Ba₂Cu₃ScO₆ (P4/mmm); r2SCAN; hole mass (in the ab plane): 2.2 m_e
FeScO₂Cl₂ (Pmm2); r2SCAN+U+rVV10; mean Bader charge (Fe): 1.85 e; mean Bader charge (Sc): 2.07 e; mean Bader charge (O): -1.31 e; mean Bader charge (Cl): -0.65 e